1T-tin(IV) selenide [P-3m1], 2D form, 3L
functional: hybrid DFT (HSE06)
calculated lowest direct bandgap: 1.556 eV
experiment: bulk SnSe2 (CdI2 type, P-3m1): smallest direct gap 1.62 eV (single crystal, 300 K, forbidden direct transitions, optical absorption edge)

orthorhombic perovskite SZO [Pnma], (001) face, film thickness 11.5 Å
functional: r2SCAN+rVV10
calculated lowest direct bandgap: 4.283 eV

Mg2S3Sn [P-3m1]
functional: WC
calculated lowest direct bandgap: 1.517 eV

MgO3Sn2 [P2_1/m]
functional: LAK
calculated lowest direct bandgap: 1.563 eV

Al3As3GaP [Cm]
functional: DFT (r2SCAN)
calculated lowest direct bandgap: 1.888 eV

BiSb3Se3Te3 [Pm], 2D form, 1 monolayer
functional: DFT-LDA
calculated lowest direct bandgap: 1.008 eV

In2PSbSr [P6_3mc]
functional: HSE06@PBE
remark: doubtful: the gap is so narrow that the bands may be crossed or inverted
calculated lowest direct bandgap: 0.174 eV

AlInN2 [P3m1], (11-20) face, film thickness 10.0 Å
functional: hybrid DFT (HSE06)
calculated lowest direct bandgap: 2.009 eV
experiment: Al0.5In0.5N (alloy, wurtzite, P63mc): optical gap 2.56 eV (film, sputtered on sapphire, degenerate n-type 10^20-10^21 cm-3, Burstein-Moss shifted)